Simulation summary

Task: estimate the TASK result for N replacing O near the interface of an amorphous HfO₂ layer on amorphous InGaZn₄O₇ (a-InGaZn₄O₇ side of interface 1, d = 2.7 Å) (remark: one site in one model; the glass itself may hold the carrier; includes a wider rearrangement of the stack; the same calculation in HSE06 missed its lab check).
Answer: E(+2/0) − EV, with EV of amorphous InGaZn₄O₇ 0.78 eV

Task: estimate the r2SCAN result for Sn_Zn + H near the interface of amorphous Al₂O₃ on amorphous InGaZn₄O₇ (a-InGaZn₄O₇ side of interface 1, d = 6.8 Å) (remark: one site in one model; one charge is only metastable; the glass itself may hold the carrier; the same calculation in HSE06 missed its lab check).
Answer: E(+3/+2) − EV, with EV of amorphous InGaZn₄O₇ 2.29 eV and E(+3/+1) − EV, with EV of amorphous InGaZn₄O₇ 1.52 eV